Crystal	Symmetry	Case	Method	Remark	E_surf with the bulk solid and H2 molecules as reference states [J/m^2]
ordered Si0.5Ge0.5(010) surface	Amm2	film thickness: 13.9 Å, termination: H	GGA-PBE	-	0.211
germanium-I(110) surface	-	film thickness: 4.0 Å, termination: H	SCAN	doubtful: it includes the strain energy of another functional's geometry	0.361
diamond cubic silicon(110) surface	-	film thickness: 5.8 Å, termination: H	revTPSS	doubtful: it includes the strain energy of another functional's geometry	0.087